compound & space group & case & theory & remark & result \\
\hline
the fcc Cu(111) / C54 TiSi2(001) junction & - & listed from the bottom up, matched at 13:4 surface cells, strained by up to 2.4%, each crystal's close-packed rows turned from the last one's by 15°, with a the shortest axis and c the longest & r2SCAN & an idealized interface & Cu–TiSi$_{2}$ interlayer spacing (Cu bottom, TiSi$_{2}$ top) 2.13 Å; closest Cu–Si contact across the lower Cu/upper TiSi$_{2}$ interface 2.30 Å; closest Cu–Ti contact across the lower Cu/upper TiSi$_{2}$ interface 2.44 Å \\
Al1 Mo3 & Pm$\bar{3}$n & freestanding 0.46 nm thick membrane with (111) surface orientation, made, 7 atomic layers, both faces Al-terminated & r2SCAN & - & DOS at E$_{F}$ 0.831 states/(eV atom) \\
polar orthorhombic (Pca21) HfO2 with Er on 6.25% of the cation sites and compensating vacancies on 1.56% of the O sites & - & stress-free, one quasi-random Hf30Er2O63 cell, lowest unconstrained path found for polarization reversal in 32 formula units & LDA & not checked against measurements & barrier height for polarization switching 50.0 meV per formula unit \\
the reaction Al(CH3CH(CH2)CH3)2F* → Al(CH3CH(CH2)CH3)2* + F* on Al-terminated γ-TiAl(110) & - & - & rev-vdW-DF2 & this method puts whole depositions too far uphill & energy change of the surface reaction, each species adsorbed on its own 0.41 eV \\